DFT results

r²SCAN+rVV10 run on BiBO3 (R3m) finished: ΔHf = -1.99 eV atom⁻¹